formula & symmetry & method & result \\
\hline
Na2Ti3O7 & P21/m & DFT-r2SCAN & rms displacement of O along the a axis at 298 K 0.087 Å; √⟨u_b²⟩ of O at 298 K 0.096 Å; O c-axis RMS displacement at 298 K 0.088 Å \\
ScAlO3 & R-3 & DFT-r2SCAN & Sc c-axis RMS displacement at 298 K 0.063 Å; u$_{rms}$,⊥c(Sc, 298 K) 0.062 Å; Al c-axis RMS displacement at 298 K 0.061 Å; u$_{rms}$,⊥c(Al, 298 K) 0.059 Å; O c-axis RMS displacement at 298 K 0.069 Å; u$_{rms}$,⊥c(O, 298 K) 0.065 Å \\
FeOF & Pnma & r2SCAN+U & rms displacement of Fe along the a axis at 298 K 0.078 Å; √⟨u_b²⟩ of Fe at 298 K 0.066 Å; Fe c-axis RMS displacement at 298 K 0.084 Å; rms displacement of O along the a axis at 298 K 0.097 Å; √⟨u_b²⟩ of O at 298 K 0.074 Å; O c-axis RMS displacement at 298 K 0.091 Å \\
Na$_{2}$Ba$_{2}$UO$_{2}$S$_{4}$ & P$\bar{1}$, No. 2 & DFT-r2SCAN & rms displacement of U along the a axis at 298 K 0.081 Å; √⟨u_b²⟩ of U at 298 K 0.084 Å; U c-axis RMS displacement at 298 K 0.080 Å; rms displacement of O along the a axis at 298 K 0.095 Å; √⟨u_b²⟩ of O at 298 K 0.112 Å; O c-axis RMS displacement at 298 K 0.105 Å \\
Li$_{2}$UO$_{4}$ & Pnma, No. 62 & DFT-r2SCAN & rms displacement of O along the a axis at 298 K 0.091 Å; √⟨u_b²⟩ of O at 298 K 0.098 Å; O c-axis RMS displacement at 298 K 0.094 Å \\
CaTiN$_{2}$ & Pmmn, No. 59 & DFT-r2SCAN & rms displacement of Ca along the a axis at 298 K 0.098 Å; √⟨u_b²⟩ of Ca at 298 K 0.097 Å; Ca c-axis RMS displacement at 298 K 0.076 Å; rms displacement of Ti along the a axis at 298 K 0.063 Å; √⟨u_b²⟩ of Ti at 298 K 0.057 Å; Ti c-axis RMS displacement at 298 K 0.060 Å \\
CaYP$_{7}$O$_{20}$ & C2/c, No. 15 & DFT-r2SCAN & rms displacement of P along the a axis at 298 K 0.098 Å; √⟨u_b²⟩ of P at 298 K 0.099 Å; P c-axis RMS displacement at 298 K 0.101 Å; rms displacement of O along the a axis at 298 K 0.149 Å; √⟨u_b²⟩ of O at 298 K 0.148 Å; O c-axis RMS displacement at 298 K 0.144 Å \\
Ca5P8 & C2/m & DFT-r2SCAN & rms displacement of Ca along the a axis at 298 K 0.101 Å; √⟨u_b²⟩ of Ca at 298 K 0.094 Å; Ca c-axis RMS displacement at 298 K 0.104 Å; rms displacement of P along the a axis at 298 K 0.083 Å; √⟨u_b²⟩ of P at 298 K 0.084 Å; P c-axis RMS displacement at 298 K 0.086 Å \\
K$_{2}$CdSb(SH)S$_{3}$ & P$\bar{1}$, No. 2 & r2SCAN+rVV10 & rms displacement of Sb along the a axis at 298 K 0.131 Å; √⟨u_b²⟩ of Sb at 298 K 0.117 Å; Sb c-axis RMS displacement at 298 K 0.129 Å; rms displacement of H along the a axis at 298 K 0.208 Å; √⟨u_b²⟩ of H at 298 K 0.322 Å; H c-axis RMS displacement at 298 K 0.236 Å \\
PdGeSeS2 & C2/m & r2SCAN+rVV10 & rms displacement of Se along the a axis at 298 K 0.137 Å; √⟨u_b²⟩ of Se at 298 K 0.091 Å; Se c-axis RMS displacement at 298 K 0.106 Å; rms displacement of S along the a axis at 298 K 0.152 Å; √⟨u_b²⟩ of S at 298 K 0.090 Å; S c-axis RMS displacement at 298 K 0.113 Å \\
α-CaSiO$_{3}$ & C2/c, No. 15 & DFT-r2SCAN & rms displacement of O along the a axis at 298 K 0.103 Å; √⟨u_b²⟩ of O at 298 K 0.104 Å; O c-axis RMS displacement at 298 K 0.096 Å \\
Ca$_{7}$H$_{12}$Cl$_{2}$ & P$\bar{6}$, No. 174 & DFT-r2SCAN & Ca c-axis RMS displacement at 298 K 0.089 Å; u$_{rms}$,⊥c(Ca, 298 K) 0.091 Å; H c-axis RMS displacement at 298 K 0.154 Å; u$_{rms}$,⊥c(H, 298 K) 0.153 Å; Cl c-axis RMS displacement at 298 K 0.095 Å; u$_{rms}$,⊥c(Cl, 298 K) 0.101 Å \\